DFT results

bare Ir(111) surface, surface Ir atom (bonded to 9 Ir, and to C of the adsorbate; 0.1 Å above the adsorbate-free surface's top heavy atom) beside reacted MgCp2 (split into C5H5Mg (on Ir) and C5H5 (on Ir)), adsorbed at an areal density of 0.98/nm² / r2SCAN ΔSCF on r2SCAN+rVV10 geometries (remark: its lab check passed, but had no case like this; other products may be lower) / binding energy of the Ir 4f7/2 photoemission line (zero at the Fermi level, calibrated using one measured line): 60.51 eV / Ir 4f7/2 binding energy shift relative to the substrate peak: -0.30 eV / initial-state contribution to the Ir 4f7/2 core-level shift relative to the substrate peak: -0.41 eV / ΔBE_final(Ir 4f7/2) vs. substrate peak: 0.11 eV